Simulation summary

Ga substituting for Zn in Sc4AgZn2In [R-3m] (1 in 8) was studied in DFT (PBEsol), where its substitution energy equals -0.54 eV. A (010) slab of Ga3 Y4 Zn1 [Imm2, No. 44] (film thickness 4.3 Å) was studied in HSE06 hybrid DFT, where its work function Φ equals 2.98 eV. Within HLE17, a thin film exposing the (110) face of Au1 Sn1 (~15 Å thick, outermost Sn replaced by In) is found to have an electronic density of states near the Fermi level (within about 0.2 eV) of 0.373 states/eV per atom. Within WC, a thin film exposing the (110) face of Au8 Cu2 Mn1 (approximately 8 Å thick, indexed in the unit cell of the ordered structure) is found to have a magnetization M of 0.40 Bohr magnetons per atom. Mg3 S2 Se1 [Immm, No. 71] was studied in r2SCAN meta-GGA, where its mean atomic volume equals 18.6 A^3/atom. Within AM05, Cu substituting for Au (Cu_{Au}) (12-fold site) in Al1 Au5 Mg1 [P4/mmm, No. 123] (substitution level 1/20) is found to have an electronic density of states near the Fermi level (within about 0.4 eV) of 0.297 states/eV per atom. A (10-10) slab of Au5 Cu1 [P-62m, No. 189] (film thickness 4.2 Å) was studied in r2SCAN meta-GGA (remark: doubtful), where its work function Φ equals 5.31 eV. The (0001) surface of Ni3Ge2 [R-3m] (6.1 Å film) was studied in DFT-LDA, where its work function Φ equals 4.83 eV.